DFT results

When tetragonal NaTmF₄ in I4₁/amd, tetragonal is calculated with PET-OMat corrected by r²SCAN, by classical dynamics (remark: an upper limit), the base-10 logarithm of the partial ionic conductivity of fluorine at 800 K with no defects introduced (value or upper bound) is -1.91 log₁₀ of S/cm.